Within r²SCAN, Ba8PtAg2 (space group C2/m) is found to have a mean net atomic charge of Ba from Bader analysis of 0.70 e, a mean net atomic charge of Pt from Bader analysis of -2.12 e and a mean net atomic charge of Ag from Bader analysis of -1.73 e.
Within r²SCAN, BaNbF6 (space group R-3m) is found to have a mean net atomic charge of Ba from Bader analysis of 1.78 e, a mean net atomic charge of Nb from Bader analysis of 2.71 e and a mean net atomic charge of F from Bader analysis of -0.75 e.
BaLaAu2Sn2 (space group P-3m1) was studied in r²SCAN, where its mean net atomic charge of Ba from Bader analysis equals 1.32 e, its mean net atomic charge of La from Bader analysis equals 1.60 e, its mean net atomic charge of Au from Bader analysis equals -1.10 e and its mean net atomic charge of Sn from Bader analysis equals -0.36 e.
Sr8ON4 (space group F-43m) was studied in r²SCAN+rVV10, where its mean net atomic charge of Sr from Bader analysis equals 1.29 e, its mean net atomic charge of O from Bader analysis equals -1.61 e and its mean net atomic charge of N from Bader analysis equals -2.00 e.
Within r²SCAN, CaYPt2 (space group P4/mmm) is found to have a mean net atomic charge of Ca from Bader analysis of 1.38 e, a mean net atomic charge of Y from Bader analysis of 1.76 e and a mean net atomic charge of Pt from Bader analysis of -1.57 e.
Na4CrRh3S8 (space group R-3m) was studied in r²SCAN, where its mean net atomic charge of Na from Bader analysis equals 0.86 e, its mean net atomic charge of Cr from Bader analysis equals 1.41 e, its mean net atomic charge of Rh from Bader analysis equals 0.63 e and its mean net atomic charge of S from Bader analysis equals -0.84 e.
Within r²SCAN+rVV10, Cs2Hg2NpSe5 (space group P2/c) is found to have a mean net atomic charge of Cs from Bader analysis of 0.80 e, a mean net atomic charge of Hg from Bader analysis of 0.33 e, a mean net atomic charge of Np from Bader analysis of 1.92 e and a mean net atomic charge of Se from Bader analysis of -0.84 e.
EuPdSb (space group Pnma) was studied in r²SCAN, where its mean net atomic charge of Eu from Bader analysis equals 1.36 e, its mean net atomic charge of Pd from Bader analysis equals -0.76 e and its mean net atomic charge of Sb from Bader analysis equals -0.60 e.
Tb2Ni2Sn (space group Immm) was studied in r²SCAN, where its mean net atomic charge of Tb from Bader analysis equals 1.42 e, its mean net atomic charge of Ni from Bader analysis equals -0.96 e and its mean net atomic charge of Sn from Bader analysis equals -0.92 e.
Within r²SCAN, LaEuPd2 (space group Amm2) is found to have a mean net atomic charge of La from Bader analysis of 1.40 e, a mean net atomic charge of Eu from Bader analysis of 1.22 e and a mean net atomic charge of Pd from Bader analysis of -1.31 e.
Within r²SCAN, chalcopyrite InGaP2 (space group I-42d) is found to have a mean net atomic charge of In from Bader analysis of 0.96 e, a mean net atomic charge of Ga from Bader analysis of 0.92 e and a mean net atomic charge of P from Bader analysis of -0.94 e.
Rb2MgNp2Se6 (space group C2/m) was studied in r²SCAN+rVV10, where its mean net atomic charge of Rb from Bader analysis equals 0.81 e, its mean net atomic charge of Mg from Bader analysis equals 1.69 e, its mean net atomic charge of Np from Bader analysis equals 1.93 e and its mean net atomic charge of Se from Bader analysis equals -1.19 e.
CsAuThSe3 (space group Cmcm) was studied in r²SCAN+rVV10, where its mean net atomic charge of Cs from Bader analysis equals 0.80 e, its mean net atomic charge of Au from Bader analysis equals -0.20 e, its mean net atomic charge of Th from Bader analysis equals 2.22 e and its mean net atomic charge of Se from Bader analysis equals -0.94 e.
La2C (space group Cmce) was studied in r²SCAN+rVV10, where its mean net atomic charge of La from Bader analysis equals 0.98 e and its mean net atomic charge of C from Bader analysis equals -1.96 e.
AgMg3(CO3)4 (space group C2) was studied in r²SCAN, where its mean net atomic charge of Ag from Bader analysis equals 1.05 e, its mean net atomic charge of Mg from Bader analysis equals 1.78 e, its mean net atomic charge of C from Bader analysis equals 2.41 e and its mean net atomic charge of O from Bader analysis equals -1.34 e.
Within r²SCAN, Sc3Mg2Zr2 (space group Cmmm) is found to have a mean net atomic charge of Sc from Bader analysis of 0.84 e, a mean net atomic charge of Mg from Bader analysis of -0.25 e and a mean net atomic charge of Zr from Bader analysis of -1.01 e.
Within r²SCAN, LaCoRhAs2 (space group P4/nmm) is found to have a mean net atomic charge of La from Bader analysis of 1.56 e, a mean net atomic charge of Co from Bader analysis of -0.13 e, a mean net atomic charge of Rh from Bader analysis of -0.38 e and a mean net atomic charge of As from Bader analysis of -0.52 e.
LaRhAl3 (space group I4mm) was studied in r²SCAN, where its mean net atomic charge of La from Bader analysis equals 1.46 e, its mean net atomic charge of Rh from Bader analysis equals -3.12 e and its mean net atomic charge of Al from Bader analysis equals 0.55 e.
ZnInMoO4 (space group Imma) was studied in r²SCAN+U, where its mean net atomic charge of Zn from Bader analysis equals 1.34 e, its mean net atomic charge of In from Bader analysis equals 1.93 e, its mean net atomic charge of Mo from Bader analysis equals 1.91 e and its mean net atomic charge of O from Bader analysis equals -1.30 e.
La6CoZnIn2 (space group R-3) was studied in r²SCAN, where its mean net atomic charge of La from Bader analysis equals 0.83 e, its mean net atomic charge of Co from Bader analysis equals -1.13 e, its mean net atomic charge of Zn from Bader analysis equals -1.26 e and its mean net atomic charge of In from Bader analysis equals -1.30 e.
Within r²SCAN, Li2PuZr2Se6 (space group C2/m) is found to have a mean net atomic charge of Li from Bader analysis of 0.91 e, a mean net atomic charge of Pu from Bader analysis of 1.62 e, a mean net atomic charge of Zr from Bader analysis of 1.98 e and a mean net atomic charge of Se from Bader analysis of -1.23 e.
Within r²SCAN, Ba2CuGeSi2 (space group Fmmm) is found to have a mean net atomic charge of Ba from Bader analysis of 1.23 e, a mean net atomic charge of Cu from Bader analysis of -0.35 e, a mean net atomic charge of Ge from Bader analysis of -0.88 e and a mean net atomic charge of Si from Bader analysis of -0.61 e.
CsSrTiI6 (space group P1) was studied in r²SCAN+U+rVV10, where its mean net atomic charge of Cs from Bader analysis equals 0.83 e, its mean net atomic charge of Sr from Bader analysis equals 1.57 e, its mean net atomic charge of Ti from Bader analysis equals 1.66 e and its mean net atomic charge of I from Bader analysis equals -0.67 e.
C4H9NO3 (space group P212121) was studied in r²SCAN+rVV10, where its mean net atomic charge of C from Bader analysis equals 0.64 e, its mean net atomic charge of H from Bader analysis equals 0.27 e, its mean net atomic charge of O from Bader analysis equals -1.26 e and its mean net atomic charge of N from Bader analysis equals -1.19 e.